The reaction 1/2 H2(g) → H(surface) on monolayer MoS2 with 11.5 × 10¹⁴ cm⁻² of adsorbed hydrogen (simulation cell with a 1.40 nm² cross-section parallel to the surface) was studied in RPBE//r2SCAN+rVV10 (remark: not checked against measurements; a rebuilt layer, which a real surface needn't reach), where its mean reaction energy between zero coverage and this coverage equals 0.97 eV and its mean reaction energy between 8.6 nm⁻² and this coverage equals 0.92 eV.
Within HSE06//r2SCAN+rVV10, the reaction 1/2 Cl2(g) → Cl(surface) on Si(111), each top Si atom capped by one Cl, after adsorption of 1.7 Cl nm⁻² (simulation cell with a 1.15 nm² cross-section parallel to the surface) (remark: r2SCAN+rVV10 missed its lab check on metals; a rebuilt layer, which a real surface needn't reach) is found to have a mean reaction energy between zero coverage and this coverage of -0.16 eV.
Within rev-vdW-DF2//r2SCAN+rVV10, the reaction H(g) → H(surface) on H adsorbed on clean Pt(111), coverage 7.5 nm⁻² (simulation cell with a 0.80 nm² cross-section parallel to the surface) (remark: r2SCAN+rVV10 missed its lab check; r2SCAN+rVV10's magnetism here may be an artefact) is found to have a mean reaction energy between zero coverage and this coverage of -2.87 eV.
The reaction O(surface) + F2(g) → 2 F(surface) + 1/2 O2(g) on rearranged configuration of clean monoclinic HfO2(001) after F-for-O substitution (5.7 O nm⁻², 2 F per O) (simulation cell with a 1.05 nm² cross-section parallel to the surface) was studied in HSE06//r2SCAN+rVV10 (remark: not checked against measurements), where its mean reaction energy between zero coverage and this coverage equals -5.38 eV.